Computed values

the pre-reaction complex of the gas-phase ligand exchange RhCl3 + SiH2I2 → RhCl2I + SiH2ClI (calculated as a singlet) was studied in ωB97X-D3(BJ), where its d(Rh–Cl) for the bond broken by the reaction equals 2.22 angstrom, its Rh-Cl MBO (bond broken on reaction) equals 1.00, its d(Si–I) for the bond broken by the reaction equals 2.43 angstrom, its Si-I MBO (bond broken on reaction) equals 1.07, its Rh–I distance (bond formed in the reaction) equals 2.71 angstrom and its Mayer bond order (MBO) of the Rh–I bond created during the reaction equals 0.49.
the gas-phase ligand exchange Rh(hfac)(CO)2 + Al(CH3)2Cl → RhCl(CO)2 + Al(hfac)(CH3)2 (hfac: hexafluoroacetylacetonate) was studied in ωB97X-D3(BJ), where its new Rh–Cl bond length in the first product equals 2.24 angstrom, its Mayer bond order of the first product's new rhodium–chlorine bond equals 0.84, its Hirshfeld partial charge on the Rh atom of the first product equals 0.27 e, its Al-O distance (new bond, second product) equals 1.88 angstrom, its Mayer bond order of the second product's new aluminum–oxygen bond equals 1.23 and its Hirshfeld partial charge q(Al) in the second product equals 0.52 e.
the pre-reactive complex for the protonolysis reaction RhCl3 + CH3CH2OH → Rh(CH3CH2O)Cl2 + HCl in the gas phase (calculated as a singlet) was studied in ωB97X-D3(BJ), where its d(Rh–Cl) for the bond broken by the reaction equals 2.20 angstrom, its Rh-Cl MBO (bond broken on reaction) equals 1.01, its d(H–O) for the bond broken by the reaction equals 0.97 angstrom, its H-O MBO (bond broken on reaction) equals 0.92, its Rh–O distance (bond formed in the reaction) equals 2.13 angstrom and its Mayer bond order (MBO) of the Rh–O bond created during the reaction equals 0.33.